First-principles data

VFeMo6B8 (Cm) by BEEF-vdW -> net magnetic moment μ 0.13 μ_B/atom